Simulation summary

vdW-DF2 gives Bi3CrSe6S2 in C2/m a density of states within about 0.4 eV of the Fermi level of 0.564 states/eV per atom, a spin polarisation near the Fermi level of 13.79 % and a largest spin moment on one atom of 2.623 μB.
DFT (r2SCAN) predicts that Ru11Si5 in Pm-3m has a density of states within about 0.4 eV of the Fermi level of 0.744 states/eV per atom, a spin polarisation near the Fermi level of -20.30 % and a largest spin moment on one atom of 1.091 μB.
hybrid DFT (HSE06) gives In2PdRh in P4/mmm (P4/mmm ordered phase, 33% dissimilar pairs) (remark: doubtful) a density of states within about 0.4 eV of the Fermi level of 0.341 states/eV per atom.
r2SCAN+D3(BJ) predicts that InAuF5 in P4/n (remark: doubtful: differences from other cells or methods may come from unequal k-meshes, smearings or other settings) has a density of states within about 0.4 eV of the Fermi level of 0.176 states/eV per atom.
hybrid DFT (HSE06) predicts that BiPt3Sb2 in Cmcm has a density of states within about 0.4 eV of the Fermi level of 0.380 states/eV per atom.
DFT (PBEsol) gives copper vanadium selenide in Imm2 a density of states within about 0.4 eV of the Fermi level of 0.439 states/eV per atom.
GAM predicts that Cd3SeTe2 in Immm has a density of states within about 0.4 eV of the Fermi level of 0.329 states/eV per atom.
DFT (r2SCAN) predicts that Hf3TaSiGe in C2 has a density of states within about 0.4 eV of the Fermi level of 0.383 states/eV per atom.